Compound  Case  Functional  Remark  Result
OH-terminated amorphous Ta₂O₅ (4.7 OH nm⁻²)  C atom (in C7H12NOZr; bonded to H, 2 C and Zr; one of 5 alike) of the adsorbed product of the step O-Zr(C5H5)(NMe2)2* + H2O → O-Zr(C5H5)(NMe2)(OH)* + HNMe2 (earlier: ZrCp(NMe2)3 binds at O-H and loses NMe2 as HNMe2), surface coverage 0.79 nm⁻²  HSE06 ΔSCF on r²SCAN+rVV10 geometries  its lab check passed, but had no case like this; one small patch, and a learned potential made the glass; the surface is metastable, as it has a lower form; the product may have lower forms  EB(C 1s) (adsorbate-free surface E_vac = 0, calibrated to one experimental line) 289.88 eV
hydroxylated α-Al2O3(0001), with 15.3 bridging OH per nm²  C atom (in a molecule with no bond to the surface; bonded to 3 H and Si; one of 3 alike) of intact adsorbed SiMe3(OMe), coverage 0.73 per nm²  HSE06 ΔSCF on r²SCAN+rVV10 geometries  its lab check passed, but had no case like this  EB(C 1s) (adsorbate-free surface E_vac = 0, calibrated to one experimental line) 289.03 eV
Ge(100)-(2×1), with one OH and one H on each dimer, and every OH on the same side of the row  C atom (in C9H17N2Zr; bonded to H, 2 C and Zr; one of 5 alike) of the adsorbed product of the step O-H* + ZrCp(NMe2)3 → O-Zr(C5H5)(NMe2)2* + HNMe2, coverage 0.78 per nm²  HSE06 ΔSCF on r²SCAN+rVV10 geometries  its lab check passed, but had no case like this; the product may have lower forms  EB(C 1s) (adsorbate-free surface E_vac = 0, calibrated to one experimental line) 289.48 eV
pristine (10-10)-oriented slab of wurtzite-phase ZnO  C atom (in C2H6In; bonded to 3 H and In; one of 2 alike) of the adsorbed product of the step InMe3 → InMe2* + Me*, surface coverage 0.75 nm⁻²  r²SCAN ΔSCF on r²SCAN+rVV10 geometries  its lab check passed, but had no case like this; the product may have lower forms  EB(C 1s) (adsorbate-free surface E_vac = 0, calibrated to one experimental line) 289.04 eV
Ru(0001) with 1 ML of H in fcc sites  C atom (in a molecule with no bond to the surface; bonded to 3 H and O; 7.3 Å above the adsorbate-free surface's top heavy atom) of intact adsorbed Hf(OMe)4, surface coverage 0.99 nm⁻²  PBEsol ΔSCF on r²SCAN+rVV10 geometries  its lab check passed, but had no case like this; the hole is probably overscreened in this small cell; a charge-transfer final state, so the main line may lie higher  C 1s core-level binding energy (CLBE, Fermi-level reference, aligned to one measured peak) 287.38 eV
OH/NH-terminated β-Si₃N₄(0001) with 6.0 OH nm⁻² and 6.0 NH nm⁻²  C atom (in C16H40N4Ta, which has no bond to the surface; bonded to 2 H, N and C; one of 6 alike) of reacted Ta(NtBu)(NEt2)3 (turned into C16H40N4Ta (with H from the slab, with no bond to the surface)), surface coverage 0.67 nm⁻²  HSE06 ΔSCF on r²SCAN+rVV10 geometries  its lab check passed, but had no case like this; the surface is metastable, as it has a lower form; other products may be lower  EB(C 1s) (adsorbate-free surface E_vac = 0, calibrated to one experimental line) 291.68 eV
hydroxylated monoclinic HfO2(-111), with 2.3 terminal OH and 2.3 bridging OH per nm²  C atom (in C12H30N4W; bonded to N and 3 C; C-N 1.51 Å, C-C 1.53 to 1.54 Å) of reacted W(NtBu)2(NMe2)2 (turned into C12H31N4OW (with OH from the slab, on Hf and O)), coverage 0.57 per nm²  HSE06 ΔSCF on r²SCAN+rVV10 geometries  its lab check passed, but had no case like this; other products may be lower  EB(C 1s) (adsorbate-free surface E_vac = 0, calibrated to one experimental line) 290.66 eV
clean Ir(111)  C atom (bonded to 3 H and N) of intact adsorbed MeNH2, surface coverage 0.98 nm⁻²  r²SCAN ΔSCF on r²SCAN+rVV10 geometries  its lab check passed, but had no case like this  C 1s core-level binding energy (CLBE, Fermi-level reference, aligned to one measured peak) 285.58 eV
bare Co(0001)  C atom (bonded to 2 H and 2 C) of intact adsorbed EtCOOH, coverage 1.19 per nm²  PBEsol ΔSCF on r²SCAN+rVV10 geometries  its lab check passed, but had no case like this; the hole is probably overscreened in this small cell; a charge-transfer final state, so the main line may lie higher  C 1s core-level binding energy (CLBE, Fermi-level reference, aligned to one measured peak) 286.00 eV
clean Cu(111)  C atom (bonded to 3 H and O; one of 3 alike) of intact adsorbed PO(OMe)3, surface coverage 1.14 nm⁻²  RPBE ΔSCF on r²SCAN+rVV10 geometries  its lab check passed, but had no case like this; the hole is probably overscreened in this small cell  C 1s core-level binding energy (CLBE, Fermi-level reference, aligned to one measured peak) 287.29 eV
bixbyite In₂O₃ exposing an adsorbate-free (111) plane  C atom (bonded to 3 H and C; 2.3 Å above the adsorbate-free surface's top heavy atom; one of 3 alike) of intact adsorbed Hf(NEtMe)4, surface coverage 0.56 nm⁻²  PBEsol ΔSCF on r²SCAN+rVV10 geometries  its lab check passed, but had no case like this  EB(C 1s) (adsorbate-free surface E_vac = 0, calibrated to one experimental line) 289.87 eV
pristine (101) facet of anatase TiO₂  C atom (in CH3; bonded to 3 H, and to Ti of the surface; one of 2 alike) of the adsorbed product of the step AlMe2* → AlMe* + Me* (earlier: AlMe3 monomer dissociates at its bond to Me), surface coverage 0.86 nm⁻²  HSE06 ΔSCF on r²SCAN+rVV10 geometries  its lab check passed, but had no case like this; the product may have lower forms  EB(C 1s) (adsorbate-free surface E_vac = 0, calibrated to one experimental line) 288.04 eV
bare cubic TaN(100), distorted  C atom (bonded to 3 H and N; one of 6 alike) of intact adsorbed ZrCp(NMe2)3, coverage 0.65 per nm²  r²SCAN ΔSCF on r²SCAN+rVV10 geometries  its lab check passed, but had no case like this; the thin slab distorts; the surface is metastable, as it has a lower form; the slab is probably too thin, so it may be 0.4 eV off  C 1s core-level binding energy (CLBE, Fermi-level reference, aligned to one measured peak) 286.14 eV
bare Pt(111)  C atom (in CO; bonded to O, and to 3 Pt of the surface) of the adsorbed product of the step Ni(CO)4 → Ni(CO)3* + CO*, coverage 0.94 per nm²  RPBE ΔSCF on r²SCAN+rVV10 geometries  its lab check passed, but had no case like this; the program warned about the relaxation's electronic state; the product may have lower forms  C 1s core-level binding energy (CLBE, Fermi-level reference, aligned to one measured peak) 285.71 eV
α-cristobalite SiO₂(101) with 4.9 Q³ silanols/nm²  C atom (in C6H16HfN2O; bonded to 3 H and C; one of 2 alike) of the adsorbed product of the step O-Hf(NEtMe)3* + O → O-HfO(NEtMe)2* + NEtMe (earlier: Hf(NEtMe)4 binds at O-H and loses NEtMe as HNEtMe), surface coverage 0.61 nm⁻²  r²SCAN ΔSCF on r²SCAN+rVV10 geometries  its lab check passed, but had no case like this; the product may have lower forms  EB(C 1s) (adsorbate-free surface E_vac = 0, calibrated to one experimental line) 290.28 eV
clean W(110)  C atom (bonded to 2 H, C and Zn) of intact adsorbed ZnEt2, surface coverage 0.88 nm⁻²  RPBE ΔSCF on r²SCAN+rVV10 geometries  its lab check passed, but had no case like this; at best metastable, as a reacted form is lower  C 1s core-level binding energy (CLBE, Fermi-level reference, aligned to one measured peak) 283.11 eV